DFT results

HSE06 with r2SCAN's spin-orbit shift gives a vertical WSSe/germanium selenide heterostructure of monolayers a theoretical band gap of GeSe of 1.82 eV and a theoretical band gap of WSSe of 1.90 eV.

r2SCAN+rVV10 predicts that Fm-3m PbSe(100) on P63mc AlN(10-10) has an interfacial work of separation of 0.891 J/m^2, a minimum interfacial distance of 2.43 Å and an interface dipole Δ of -0.199 eV.